Calculated properties

formula & system & theory & remark & result \\
\hline
pristine Cu(111) & triethylaluminium adsorbed on a full inhibitor layer of aniline (bound by aniline → C6H6N* + ½ H2; 5.4 per nm²), less one molecule per cell,, 1.48 nm² periodic slab, gas held at 10 Pa & transition-state theory on optB88-vdW//r²SCAN+rVV10 & not checked against measurements; with estimated vibrations & log10 of the equilibrium site occupancy (fraction of sites) by the intact molecule at 250 °C, neglecting reactions -5.7 \\
bare Ru(0001) & reaction [C3H4F3S]* + Hf(NMe2)4 → NMe2* + [C3H4F3S]Hf(NMe2)3 (Hf(NMe2)4 = tetrakis(dimethylamido)hafnium) at a full inhibitor layer of CF3C2H4SH (bound by CF3C2H4SH → C3H4SF3* + ½ H2; 5.7 per nm²), 1.57 nm² cell & r²SCAN+rVV10 & not checked against measurements; a surface atom is drawn up, over an unknown barrier; an inhibitor lifts off the surface, over an unknown barrier; from a constrained structure, not a true saddle & apparent activation energy relative to the separated reactants 7.61 eV; activation barrier from the adsorbed state 8.14 eV \\
pristine W(110) & reaction Hf(NMe2)4 → Hf(NMe2)3* + NMe2* (Hf(NMe2)4 = tetrakis(dimethylamido)hafnium) at a full inhibitor layer of tris(dimethylamino)(methyl)silane (bound by SiMe(NMe2)3 → SiC5H15N2* + C2H6N*; 1.3 per nm²), 1.48 nm² periodic slab, gas held at 10 Pa & transition-state theory on rev-vdW-DF2//r²SCAN+rVV10 & not checked against measurements; the inhibitors move aside, over an unknown barrier; the product can fall back, so it assumes a further step that takes 1 s; with estimated vibrations & log10 of the net turnover frequency in s⁻¹ at 150 °C, neglecting competing reactions -35.5; log10 of the net turnover frequency in s⁻¹ at 250 °C, neglecting competing reactions -32.5; log10 of the net turnover frequency in s⁻¹ at 350 °C, neglecting competing reactions -30.4 \\
clean (100)-oriented TiN surface & reaction [CH3O3S]* + MoCl5 → Cl* + [CH3O3S]MoCl4* at a full inhibitor layer of methanesulfonic acid (bound by MeSO3H → CH3SO3* + ½ H2; 5.6 per nm²), 1.78 nm² periodic slab, gas held at 10 Pa & transition-state theory on r²SCAN+rVV10 & not checked against measurements; from a constrained structure, not a true saddle; the adsorbed precursor is ionized, so this holds only at about one per cell; the final products' energy is unknown; with estimated vibrations & log10 of the net turnover frequency in s⁻¹ at 250 °C, neglecting competing reactions -35.5; log10 of the net turnover frequency in s⁻¹ at 400 °C, neglecting competing reactions -28.1; log10 of the net turnover frequency in s⁻¹ at 550 °C, neglecting competing reactions -23.3 \\
bare a-HfO2 & MoO2Cl2 adsorbed on a full inhibitor layer of aniline (bound by aniline → C6H6N* + H*; 1.7 per nm²), 1.19 nm² surface unit cell & r²SCAN+rVV10 & not checked against measurements; one patch of a glass that a learned potential made & molecular ΔE_ads (negative for binding) -1.64 eV \\
amorphous SiO2 with 4.1 OH per nm² & HfCl4 adsorbed on a full inhibitor layer of phenylphosphonic acid (bound by PhPO3H2 + OH* → PC6H6O3* + H2O; 3.4 per nm²), 1.45 nm² cell, gas at 10 Pa & transition-state theory on r²SCAN+rVV10 & not checked against measurements; one patch of a glass that a learned potential made; the slab has a lower form; with estimated vibrations & log10 of the equilibrium site occupancy (fraction of sites) by the intact molecule at 250 °C, neglecting reactions 0.0 \\